First-principles data

Tl2PaF7 in C2/c by DFT-r2SCAN → distance to the next valence band 0.00 eV